Calculated properties

[DFT (PBEsol)] Zn4SSe3 in Pmm2: volume = 21.5 Å³/atom
[DFT (PBEsol)] Ca2SiS4 in No. 11: volume = 21.5 Å³/atom
[PBEsol+SOC] Nb3CoFe2 in No. 123: net moment = 0.59 μB/atom
[r2SCAN meta-GGA] Hf3MoN3 in No. 160, at 6 gigapascals: change in volume = -2.579 %
[LAK] Ir5GaAl4 in No. 123: density of states within about 0.2 eV of the Fermi level = 0.274 states/eV per atom
[r2SCAN meta-GGA] YNi2Pb in No. 194: density of states within about 0.2 eV of the Fermi level = 0.596 states/eV per atom
[r2SCAN meta-GGA] RhNiAgIr3 in No. 38: density of states within about 0.2 eV of the Fermi level = 1.303 states/eV per atom
[r2SCAN meta-GGA] PbZn3Te4 in R3m: mean electron mass = 0.50 m_e
[PET-OMat-S+D3(BJ) (machine-learned potential)] In4Al2NAs5 in No. 156: energy of formation = -0.17 eV/atom
[MACE-MPA-0 (machine-learned potential)] USn in No. 221: energy of formation = 0.15 eV/atom
[r2SCAN meta-GGA] Co3Fe2RuO8 in No. 8: largest spin moment on one atom = 3.940 μB
[DFT (PBEsol)] B19 MoIr (remark: doubtful: two programs disagree under PBEsol): refractive index at 589 nm = 5.111, extinction coefficient at 589 nm = 3.414, extinction coefficient at 193 nm = 2.918